Simulation summary

PBEsol run on orthorhombic Sc₃HfN₄ (Cmmm), -1% uniaxial strain along [001] finished: electronic density of states near the Fermi level (within about 0.2 eV) = 0.139 states/eV per atom, E_strained − E_unstrained = 1.620 meV/atom, uniaxial stress (+ tensile, − compressive) = -4.369 GPa
PBEsol run on Ba2AlGeP (P21/m) finished: Voigt–Reuss–Hill shear modulus = 12.51 GPa, VRH Young's modulus = 32.49 GPa, Voigt-Reuss-Hill Poisson ratio ν_VRH = 0.298, longitudinal sound velocity vl (polycrystalline) = 3.193 km/s, polycrystalline shear wave velocity = 1.712 km/s, Debye characteristic temperature from elastic data = 180.2 K